CdS (cadmium sulphide) (P1, triclinic); DFT-PBEsol; cell length a 4.120 angstrom; lattice constant b 4.120 angstrom; length of lattice vector c 20.30 angstrom